First-principles data

1. SrCa5Zn4 (space group P4/mmm): DFT (r2SCAN) states at the Fermi level per eV per atom of its element (Sr 4d) 1.25, states at the Fermi level per eV per atom of its element (Ca 3d) 0.63, states at the Fermi level per eV per atom of its element (Zn 3d) 0.005
2. K₄CePu₃O₁₂ (space group P1̄, no. 2): DFT (r2SCAN) net spin moment (with spin-orbit coupling) 1.89 μB per formula unit
3. BaIr₂Sn₂ (space group I4/mmm, no. 139): DFT (r2SCAN) elastic constant (C11) 149 GPa, elastic constant (C12) 74.5 GPa, elastic constant (C13) 98.9 GPa, elastic constant (C33) 161 GPa, elastic constant (C44) 33.3 GPa, elastic constant (C66) 28.0 GPa
4. Ti₇MoN₈ (space group Fm3̄m, no. 225): DFT (r2SCAN) colour CIELAB (L*) 89, colour CIELAB (a*) -4, colour CIELAB (b*) 29, colour CIELAB (C*) 29
5. La2Rh2Sb (space group P4/mbm): DFT (r2SCAN) absorption of a small sphere in water (400 to 700 nm) 14 μm²/μm³, absorption of a small sphere in water (700 to 1350 nm) 5.5 μm²/μm³
6. Cs2In2(Te4O10)(TeO3)2 (space group P-1): DFT (r2SCAN) gap slope with pressure 2.0 meV/GPa, computed gap slope with log volume -0.06 eV, computed least direct gap slope with log volume 0.17 eV, hydrostatic bulk modulus 28.1 GPa
7. MgRh₂Pt (space group Imma, no. 74): DFT (r2SCAN) field gradient Vzz (Mg) 1.04 ×10²¹ V/m², field gradient's asymmetry (Mg) 0.05, quadrupole coupling size (Mg) 5.00 MHz, highest NQR line (Mg) 1.50 MHz
8. Ba₂SrNp₃N₈ (space group R3m, no. 160): r2SCAN shifted to the HSE06 gap computed onset above band gap 0.33 eV, onset of direct absorption at 10 per μm 2.51 eV, direct absorption at 589 nm 0.96 per μm, efficiency of an ideal solar cell 0.5 μm thick by direct absorption 18.8 %